clean α-Al2O3(0001) slab, surface Al atom (bonded to 6 O; 0.7 Å below the adsorbate-free surface's top heavy atom) beside reacted GeCl4 (split into Cl3Ge (on Al and O) and Cl (on Al)), surface concentration Γ = 0.73 nm⁻²
functional: r²SCAN ΔSCF on r²SCAN+rVV10 geometries
remark: its lab check passed, but had no case like this; other products may be lower
aluminum 2p3/2 core-electron binding energy shift (ΔCEBE) from the same level in the substrate: 0.06 eV
initial-state contribution to the Al 2p3/2 core-level shift relative to the substrate peak: -0.01 eV
Al 2p3/2 core-level shift from the substrate line (final-state part only): 0.07 eV